According to HSE06 on r2SCAN+rVV10 geometries, non-polar orthorhombic (Pbcn) Hf0.5Zr0.5O2 (clamped to the polar phase's (011) plane at +2% biaxial strain, in its own lowest orientation, one quasi-random Hf16Zr16O64 cell) (remark: not checked against measurements) has a theoretical band gap E<sub>g</sub> of 6.13 eV.
At the r2SCAN+rVV10 level, AbA BcB-stacked Janus bilayer WSSe (S-W-Se/Se-W-S) (at 8 GPa vertical pressure, sites listed from the bottom up, capitals for anions) (remark: not checked against measurements) shows a theoretical band gap E<sub>g</sub> of 1.20 eV.
At the HSE06 on r2SCAN+rVV10 geometries level, polar orthorhombic (Pca21) Hf0.5Zr0.5O2 with Al on 12.5% of the cation sites and compensating vacancies on 3.12% of the O sites (clamped to the polar phase's (001) plane at 0% biaxial strain, in its own lowest orientation, one quasi-random Hf14Zr14Al4O62 cell) (remark: not checked against measurements; the best-oriented polar phase is strongly distorted) shows a theoretical band gap E<sub>g</sub> (counting any defect levels) of 4.92 eV.
According to HSE06 on r2SCAN+rVV10 geometries, titanium-doped ZrO<sub>2</sub> in the polar Pca2_1 phase, Ti on 12.5% of cation sites ((111) epitaxial film, +2% biaxial strain, alloy modeled by one Zr<sub>28</sub>Ti<sub>4</sub>O<sub>64</sub> SQS, polarization reversal of 32 formula units along the lowest path found without constraints) (remark: the polar phase is strongly distorted) has a theoretical band gap E<sub>g</sub> (at the transition state) of 4.82 eV.
At the LDA level, La:ZrO<sub>2</sub> in the antipolar Pbca phase, 6.25 cation% La, with compensating V_O on 1.56% of O sites (Zr<sub>30</sub>La<sub>2</sub>O<sub>63</sub> SQS supercell, one configuration, matched to the polar phase's (111) plane at 0% biaxial strain, own lowest-energy orientation) (remark: not checked against measurements) shows a theoretical band gap E<sub>g</sub> (counting any defect levels) of 3.48 eV.
According to HSE06 on r2SCAN+rVV10 geometries, antipolar orthorhombic HfO<sub>2</sub> (Pbca) with 6.25% of the cations replaced by Sc and 3.12% of the anions by H (no applied stress, one SQS realization with cell contents Hf<sub>30</sub>Sc<sub>2</sub>O<sub>62</sub>H<sub>2</sub>) (remark: not checked against measurements) has a theoretical band gap E<sub>g</sub> (counting any defect levels) of 5.85 eV.
According to HSE06 on r2SCAN+rVV10 geometries, a bilayer of GaSe-type Ga2SSe (Se-Ga-Ga-S from the bottom) on PtSe2 in AbC BccB stacking (sites labeled bottom to top, uppercase for anions and lowercase for cations, strained to the same lattice parameter) (remark: not checked against measurements) has a theoretical band gap E<sub>g</sub> of 1.87 eV.
According to HSE06, polar orthorhombic (Pca21) Hf0.5Zr0.5O2 with Sr on 3.12% of the cation sites, compensating vacancies on 1.56% of the O sites and uncompensated vacancies on 1.56% of the O sites (stress-free, one quasi-random Zr16Hf15SrO62 cell) (remark: not checked against measurements) has a theoretical band gap E<sub>g</sub> (counting any defect levels) of 2.30 eV.
According to optB86b-vdW, the antiparallel AbbA CbbC stacking of bilayer GaSe-prototype InS (stacking listed bottom to top, anions in uppercase) (remark: not checked against measurements) has a theoretical band gap E<sub>g</sub> of 1.34 eV.
According to HSE06 on r2SCAN+rVV10 geometries, perovskite SrZrO<sub>3</sub>:Al,F (1 Al_Zr + 1 F_O per 8 f.u.) (most favorable arrangement found, P1 symmetry, no external stress) (remark: not checked against measurements) has a theoretical band gap E<sub>g</sub> of 5.17 eV.
At the r2SCAN level, calcium-doped ZnO, hexagonal BN-like polymorph with planarity enforced, 41.7% cation-site doping (no applied stress, one SQS realization with cell contents Zn<sub>28</sub>Ca<sub>20</sub>O<sub>48</sub>) (remark: the same calculation in HSE06 missed its lab check) shows a theoretical band gap E<sub>g</sub> (counting any defect levels) of 2.19 eV.
According to r2SCAN+rVV10, GaN (wurtzite), Cr content 8.33% of cation sites (no applied stress, one SQS realization with cell contents Ga<sub>44</sub>Cr<sub>4</sub>N<sub>48</sub>) (remark: the same calculation in HSE06 missed its lab check) has a theoretical band gap E<sub>g</sub> (counting any defect levels) of 0.59 eV.